First-principles data

Calculations on Li on Mg's site in CaMgP2O7 (P-1) with r2SCAN with HSE06 band edges (remark: further charges may be stable) yield a zero phonon line (electron capture at charge 0) of 5.39 eV, a relaxation energy (electron capture at charge 0) of 1.64 eV, a mean phonon energy (electron capture at charge 0) of 76 meV, a lower bound on the Huang Rhys factor (electron capture at charge 0) of 21.8, a classical barrier to nonradiative capture (electron capture at charge 0) of 2.13 eV and an emission peak if radiative (electron capture at charge 0) of 3.75 eV.